Computed values

formula  space group  system  method  remark  only stable charge state [e]
MgZn7Se8  F-43m  Co at the Zn position (Co_Zn), ordered-alloy cell, site 4b, Se coordination number 4, mean interatomic distance to these Se atoms 2.47 Å  DD-RSH-CAM  this method missed its lab check  0.00
cubic boron monoarsenide  -  interstitial Pd (Pd_i)  r2SCAN with HSE06 band edges  a lower state may be missing; a further charge may be stable  0.00
InAlP2  P-4m2  Ce on Al's site  HSE06  not checked against measurements  0.00
Al8SbAs7  F-43m  Bi at the Sb position (Bi_Sb), ordered alloy  HSE06  -  0.00
tetragonal barium titanium oxide  P4mm  Pb at the Ba position (Pb_Ba)  r2SCAN with HSE06 band edges  the perfect host is probably unstable at 0 K; a further charge may be stable  0.00
BiSbTe3  P2/m  Se on Te's site, an ordered alloy, on the 1e site with 2 Sb + 4 Bi neighbours at a mean 3.23 Å  HSE06  this method missed its lab check  0.00
arsenic(III) selenide  C2/m  Te at the Se position (Te_Se), Wyckoff position 4i, 3-fold coordinated by As, average bond length 2.62 Å  HSE06  a lower state may be missing; this method missed its lab check  0.00
Mg3CdTe4  P-43m  interstitial Na, an ordered alloy  HSE06  the carriers may be the host's own; a lower state may be missing; a further charge may be stable; this method missed its lab check  1